Calculated properties

a collision-limit estimate on ωB97M-V//PBE0-D3(BJ) predicts that the gas-phase reaction MgCp(OiPr) → MgCp + OiPr (remark: not checked against measurements) has a log10 of an upper bound on the high-pressure rate constant in s⁻¹ (200 °C) of -27.1, a log10 of an upper bound on the high-pressure rate constant in s⁻¹ (300 °C) of -19.2 and a log10 of an upper bound on the high-pressure rate constant in s⁻¹ (400 °C) of -13.7. HSE06 on r2SCAN+rVV10 geometries gives defective monoclinic Hf₀.₇₅Zr₀.₂₅O₂ (P21/c) containing non-charge-compensated O vacancies, 3.12% of O sites (unstressed, disorder represented by a single Hf₂₄Zr₈O₆₂ quasirandom cell) (remark: not checked against measurements) a theoretical band gap (counting any defect levels) of 1.86 eV. ωB97M-V//ωB97X-D3(BJ) predicts that the gas-phase reaction MoOCl4 + Si(OCH3)(OSiH3)3 → MoO(OSi(OSiH3)3)Cl3 + CH3Cl (second reactant: a molecular model of a methoxy group; surface modeled: silica) (remark: not checked against measurements) has an activation enthalpy at 298 K (from separated reactants, singlet path) of 176.9 kJ/mol. HSE06 ΔSCF on r2SCAN+rVV10 geometries gives an O atom (in C4H12HfO4; bonded to C and Hf; accepting an H bond from N) of reacted Hf(OMe)4 (turned into C4H12FHfO4 (with F from the slab, on Si)) on β-Si3N4(0001) with 6.0 F and 6.0 NH per nm² (adsorbed at a surface density of 0.67 × 10¹⁴ per cm²) (remark: its lab check passed, but had no case like this; other products may be lower) a core-level O 1s binding energy (from the vacuum level of the adsorbate-free surface, calibrated to one measured line) of 536.51 eV. RPBE//r2SCAN+rVV10 gives the reaction P(SiH3)3(g) + Cl* → P(SiH3)2* + SiH3Cl(g) (exchange with a surface group; the two bonds swap partners) at a surface Ge atom next to Si on Cl-covered Si(001)-2×1 (2.36 nm² surface cell) (remark: not checked against measurements; includes a rearrangement after desorption) a desorption energy of the gaseous product of -1.53 eV. LDA gives the polar Pca2₁ phase of Hf₀.₅Zr₀.₅O₂ with 12.5 cat.% Bi and compensating vacancies on 3.12% of O sites (unstressed, disorder represented by a single Hf₁₄Zr₁₄Bi₄O₆₂ quasirandom cell) a mean static permittivity (at fixed strain) of 25.7, a static permittivity along the long axis a (at fixed strain) of 22.5, a static permittivity along b (at fixed strain) of 26.6 and a static permittivity along the polar axis c (at fixed strain) of 28.0. r2SCAN+rVV10 predicts that baddeleyite-type (P21/c) HfO₂ with Sn substituting 3.12% of the cations and uncompensated vacancies on 1.56% of the O sites (unstressed, disorder represented by a single Hf₃₁SnO₆₃ quasirandom cell) (remark: not checked against measurements) has a Hill bulk modulus of 176 GPa and a Hill shear modulus of 97 GPa. LAK on r2SCAN geometries gives an O atom (bonded to 4 In; to 4 In and 1 Zn without the defect; 3.54 Å from the defect) at interstitial H (charge -1; as a hydroxyl; nearest metals Ga at 2.3 Å, Ga at 2.5 Å, In at 2.7 Å, In at 2.9 Å and Ga at 2.9 Å) in a-InGaZnO₄ obtained at a quenching rate of 3 K ps⁻¹ (remark: such values missed their lab check; a learned potential made the glass; it may ionize in a larger cell; metals trap two of the electrons, and in HSE06 such forms are almost never as stable as charge +1; includes a lasting rearrangement of the glass) a quadrupole coupling C_Q of ¹⁷O of -1.32 MHz. r²SCAN predicts that an Al monovacancy (V_Al) in cubic OsAl [Pm3̄m] (remark: this method missed its lab check on diffusion in compounds; its lowest form is Os vacancy plus Os on Al's site; uses lower magnetic states in which it wasn't relaxed) has a migration barrier of 3.15 eV, an activation energy of diffusion, formation plus migration (stoichiometric crystal at 300 °C) of 5.32 eV and a saddle-point energy relative to the unreconstructed defect of 1.81 eV. HSE06 predicts that tetragonal YPd₂Si₂ [I4/mmm] (remark: not checked against measurements) has a Fermi surface area summed over both spins of 26.9 Å⁻², a mean Fermi velocity of 8.29 ×10⁵ m/s and a density of states at the Fermi level of 0.351 states/(eV atom). r2SCAN+rVV10 gives the reaction Al* + 3 HCl(g) + 2 NH3(g) → Al vacancy holding 3 H + AlCl3(NH3)2(g) at a top Al atom (originally bonded to 3 O) on bare alpha-Al₂O₃(0001) (1.37 nm² surface cell) (remark: not checked against measurements) an overall reaction energy per atom removed of -4.09 eV. harmonic transition-state theory on rev-vdW-DF2 predicts that the dissociation of adsorbed HCO into adsorbed CH and O on O-precovered Ir(111) (7.8 O atoms per nm²) (surface cell area 1.03 nm²) (remark: this method missed its lab check on clean surfaces' barriers) has a log10 of the forward rate constant in s⁻¹ (200 °C) of -6.1, a log10 of the forward rate constant in s⁻¹ (300 °C) of -2.7, a log10 of the forward rate constant in s⁻¹ (400 °C) of -0.4 and a log10 of the backward rate constant in s⁻¹ (300 °C, per site at unit coverages) of 5.0. r²SCAN predicts that 1/2[11̄0](110) slip in cubic TaC [Fm3̄m] (2% biaxial compressive strain in the plane) has a slip vector length of 3.092 Å. r2SCAN-D4/SMD//B3LYP-D4 predicts that the aqueous reaction between the OH⁻ anion and Ge(OH)₃-H that breaks the Ge–H bond (3 additional explicit H₂O, etchant at 1 mol L⁻¹, alternative pathway (associative) rather than the lowest found) (remark: this method missed its lab check; ωB97M-V's barriers for Ge and SiGe are far above those from measured etch rates) has a Gibbs energy barrier at 25 °C (largest rise from the reactants or any minimum reached first) of 88.7 kJ/mol. PBEsol ΔSCF on r2SCAN+rVV10 geometries predicts that a Mo atom (in ClH3MoO3; bonded to 3 O and Cl, and to 2 O of the surface) of the adsorbed product of the step O-MoCl2(OH)2* + H2O → O-MoCl(OH)3* + HCl (earlier: MoCl5 binds at O-H and loses Cl as HCl, then H2O replaces the grafted group's Cl with OH, releasing HCl (twice)) on α-cristobalite SiO₂(101) slab with single (Q3) silanols at a coverage of 4.9 nm⁻² (adsorbed at a surface density of 0.61 × 10¹⁴ per cm²) (remark: not checked against measurements; the product may have lower forms; about the mean of a spin-split line; functionals disagree widely; less sure for a transition metal in a compound) has a core-level Mo 3d5/2 binding-energy shift (relative to Mo bonded to 6 C in gaseous hexacarbonylmolybdenum) of 2.67 eV. r2SCAN+rVV10 gives the reaction O-H* + AlMe3 → O-AlMe2* + CH4 (first ligand exchange) on monoclinic HfO₂(1̄11) ALD starting surface with 2.3 terminal hydroxyls and 2.3 bridging hydroxyls (OH) per nm² (1.31 nm² surface cell) a zero-point correction to the activation barrier (from the adsorbed state) of -0.13 eV, a zero-point correction to the transition-state energy (relative to the separated reactants) of 0.02 eV, a zero-point correction to the adsorption energy before reaction of 0.15 eV and a zero-point correction to the reaction energy (from the separated reactants to the separated products) of 0.07 eV.